[DFT (PBEsol)] fluorite-type CoSi2, (110) facet, 5.6 Å film: surface energy = 1.96 J/m²
[DFT (PBE)] CaCo2As2 (I4/mmm, tetragonal), Ge_{As}, 10% Ge (remark: doubtful: the average over energy may be far from the value at the Fermi level itself, and can even change the other way): spin polarisation near the Fermi level = 8.96 %
[PET-OMat-S (machine-learned potential)] HfZrO4 (P-4m2, tetragonal), V_{Zr}×, 24-atom cell, from the pure elements: defect formation energy = 16.11 eV
[DFT (PBE)] ZrWTe8 (P422, tetragonal): energy of formation = -0.27 eV per atom
[DFT-LDA] GeH (P-3m1, trigonal): calculated smallest direct gap = 0.850 eV
[DFT (PBEsol)] Pt (Fm-3m), neutral B interstitial, 27-atom cell (remark: doubtful): density of states within about 0.4 eV of the Fermi level = 1.406 states/eV per atom
[DFT-LDA] orthorhombic Ca2Ge, (010) facet, 9.6 Å film: electron affinity = 2.08 eV
[DFT (PBEsol)] LaCo2B2 (I4/mmm, tetragonal), V_{Co}×, 25-atom cell: mean outward shift of the defect site's first shell of neighbours = -0.239 Å, largest shift of a host atom = 0.308 Å
[DFT (PBE)] NaLaO2 (I41/amd), (110) surface, 5.1 Å film: electron affinity = 1.91 eV
[PBE+D3(BJ)] HfZrSe2Te2 (Pm, monoclinic), isolated sheet, 1 layer: mean distance to the nearest neighbour = 2.738 Å, height between the outermost atoms = 3.393 Å, lattice constant a = 3.824 Å, lattice constant b = 6.619 Å
[revPBE+D3] Be2CdZnTe4 (Cm, monoclinic): energy of formation = -0.21 eV per atom
[revPBE] ZrMoN2 (P-6m2), (11-20) surface, 3.7 Å film: density of states within about 0.2 eV of the Fermi level = 0.658 states/eV per atom
[DFT (PBE)] AuCuSn2, (10-10) slab, about 7 Å thick, with Ga for the outermost Sn: work function = 4.15 eV
[DFT-LDA] wurtzite GaP (P63mc), neutral Ga-on-P antisite, 36-atom cell: mean outward shift of the defect site's first shell of neighbours = 0.058 Å, largest shift of a host atom = 0.091 Å
[DFT (PBE)] Ni3CuSn2 (P-6m2), (11-20) surface, 4.3 Å film: surface energy = 0.78 J/m²
[optB88-vdW] TaMoS4 (P-6m2, hexagonal), W_{Mo}, 1 in 4: density of states within about 0.4 eV of the Fermi level = 0.335 states/eV per atom